Calculated properties

C on N's site in h-BN in P63/mmc (at the measured lattice, charge 0, spin 1/2, about D3h symmetry, nucleus: B with 2 N at 1.44 Å and 1 C at 1.51 Å, 1.51 Å from the atom with the most spin, mean of 3 alike) was studied in HSE06 (remark: in a test radical the isotropic part was over 25% off the all-electron value), where its boron-11 hyperfine tensor eigenvalue closest to zero equals -16.4 MHz, its ¹¹B principal hyperfine component A_2 (intermediate in magnitude) equals -17.7 MHz, its principal ¹¹B hyperfine coupling constant with the largest absolute value equals -23.7 MHz and its core-polarization contribution to the ¹¹B isotropic hyperfine coupling constant equals -1.06 MHz.